First-principles data

Within r²SCAN on r²SCAN+rVV10 geometries, a surface Al atom (bonded to 3 O, and to Cl of the adsorbate; 0.5 Å above the adsorbate-free surface's top heavy atom) beside reacted SiMe2Cl2 (split into C2H6ClSi (on O) and Cl (on Al)) on Al₂O₃(0001) (α phase, clean surface) (0.73 nm⁻² coverage) (remark: other products may be lower) is found to have a Q_Bader of Al (ground state) of 2.47 e and a final-state partial charge on Al from Bader analysis, including the charge of the core hole of 2.90 e.
Within r²SCAN on r²SCAN+rVV10 geometries, a surface Al atom (bonded to 3 N, and to O of the adsorbate; 1.7 Å below the adsorbate-free surface's top heavy atom) beside intact adsorbed EtOH on AlN(0001) surface with three F atoms per four surface Al atoms (1.00 nm⁻² coverage) (remark: the slab has an unscreened polarization field; a bond of the surface opens) is found to have a Q_Bader of Al (ground state) of 2.43 e and a final-state partial charge on Al from Bader analysis, including the charge of the core hole of 2.75 e.